Computed values

According to r2SCAN, BaOs2O6 [P-31m] has an ab-plane hole mass of 0.90 m_0 and a c-axis hole mass m_h,c of 2.9 m_0. At the r2SCAN+rVV10 level, AgZn2Cl5 [Cmcm] shows a hole mass along the a-axis of 8.4 m_0, a b-axis hole effective mass of 8.6 m_0 and a c-axis hole mass m_h,c of 15 m_0. According to r2SCAN, RbV5S8 [Cm] has a b-axis hole effective mass of 1.2 m_0, a hole effective mass at 9° from [10−1] of 1.4 m_0 and a hole effective mass at 30° from [101] of 4.2 m_0. According to r2SCAN, Na2H2S [I4/mmm] has an ab-plane hole mass of 4.1 m_0 and a c-axis hole mass m_h,c of 1.1 m_0.